At the DFT-r2SCAN level, Dy₂O₂CN₂ (space group P-3m1) shows a high-frequency dielectric constant ε∞ (r2SCAN) of 3.84.
According to DFT-r2SCAN, CaBaRb₄H₈ (space group Pmna) has a high-frequency dielectric constant ε∞ (r2SCAN) of 2.80.
According to DFT-r2SCAN, Sr3Al2O3(BO3)2 (space group P-3m1) has a high-frequency dielectric constant ε∞ (r2SCAN) of 3.25.
At the DFT-r2SCAN level, Cd₃Hg₂CaF₁₂ (space group Pmm2) shows a high-frequency dielectric constant ε∞ (r2SCAN) of 2.78.
At the DFT-r2SCAN level, W₁₂Te₂Se₁₁S₁₁ (space group P31m) shows a high-frequency dielectric constant ε∞ (r2SCAN) of 11.36.
At the DFT-r2SCAN level, Zn₅O₄F₂ (space group Pmn2₁) shows a high-frequency dielectric constant ε∞ (r2SCAN) of 3.80.
At the DFT-r2SCAN level, B₃ON₂F (space group P2₁) shows a high-frequency dielectric constant ε∞ (r2SCAN) of 2.77.
According to DFT-r2SCAN, BaAgScSe3 (space group Cmcm) has a high-frequency dielectric constant ε∞ (r2SCAN) of 7.46.
At the DFT-r2SCAN level, PbK₄I₆ (space group R-3c) shows a high-frequency dielectric constant ε∞ (r2SCAN) of 3.54.
At the DFT-r2SCAN level, alpha-SeO₂ shows a high-frequency dielectric constant ε∞ (r2SCAN) of 3.75.
According to DFT-r2SCAN, InGaAl2Sb4 (space group I-42m) has a high-frequency dielectric constant ε∞ (r2SCAN) of 11.76.
At the DFT-r2SCAN level, GeSeS (space group P2₁/c) shows a high-frequency dielectric constant ε∞ (r2SCAN) of 5.56.
According to DFT-r2SCAN, Cu₂Li₄SbAsS₈ (space group P1) has a high-frequency dielectric constant ε∞ (r2SCAN) of 6.06.
According to DFT-r2SCAN, MoCa₂TeO₈ (space group P2) has a high-frequency dielectric constant ε∞ (r2SCAN) of 3.86.
According to DFT-r2SCAN, Si₅C₅H₂ (space group P-3m1) has a high-frequency dielectric constant ε∞ (r2SCAN) of 5.42.
At the DFT-r2SCAN level, LiSiBO₄ (space group I-4) shows a high-frequency dielectric constant ε∞ (r2SCAN) of 2.61.